First-principles data

Formula & Case & Functional & Remark & Calculated E_g (direct) [eV] & experimental value \\
\hline
w-InN & -0.8% axial strain in the [11-20] direction & DFT-r2SCAN & doubtful: the gap is so narrow that the bands may be crossed or inverted & 0.036 & unstrained InN (wurtzite, P63mc): band gap = 0.7 eV (298 K, approximate) \\